compound  space group  system  theory  remark  result
FeN2  Pnnm  Zn_Fe, sublattice concentration 1/8  BLYP  doubtful: it includes the strain energy of another functional's geometry  substitution energy 0.90 eV
Ga4PSb3  R3m  -  DFT (r2SCAN)  -  electronic density of states near the Fermi level (within about 0.4 eV) 0.042 states/eV per atom
La2AgCu  -  (110) film, about 8 Å thick, with Mg for the outermost Ag  hybrid DFT (HSE06)  -  electronic density of states near the Fermi level (within about 0.2 eV) 0.826 states/eV per atom
LaCrO4  P21/c  Cl_O (site 1 of 4), sublattice concentration 1/16  vdW-DF2  doubtful: it includes the strain energy of another functional's geometry  substitution energy 2.01 eV
La3Ag4Sn2Ge2  C2/m  -  HSEsol  -  calculated band-gap energy 0.00 eV
HfAu4Ga  Cmmm  (100)-oriented surface, 7.3 Å thick film  DFT (r2SCAN)  -  mean nearest-neighbour distance 2.821 Å; slab thickness d between the centres of the outermost atoms 5.113 Å; smallest interatomic separation 2.753 Å
Y3Cu4Zn2  C2/m  -  DFT (r2SCAN)  -  unit cell dimension a 10.28 Å; cell length b 4.288 Å; unit cell dimension c 8.208 Å; density ρ 6.471 g/cm^3; mean nearest-neighbour distance 2.633 Å; conventional-cell β 112.5 °
Mg3La3Pt2Pd  P-62m  (10-10)-oriented surface, 19.8 Å thick film  PET-MAD-S 1.6 (machine-learned potential)  -  surface energy γ 1.05 J m⁻²
Ge3BiGaTe6  Cm  V_Te^{0} (site 1 of 6), 33-atom supercell  rVV10  -  electronic density of states near the Fermi level (within about 0.4 eV) 0.352 states/eV per atom
CrMoAg6S8  Amm2  -  DFT-PBEsol  -  density ρ 5.101 g/cm^3; mean nearest-neighbour distance 2.291 Å; unit cell dimension a 7.941 Å; cell length b 7.960 Å; unit cell dimension c 10.83 Å; average distance between Cr and its 4 nearest neighbours 2.162 Å
Hf2SnSSe5  Cm  -  HSE06+D3  -  atomic volume 25.9 Å³/atom
Rh5Pt2  I4/mmm  -  DFT (r2SCAN)  -  atomic volume 14.2 Å³/atom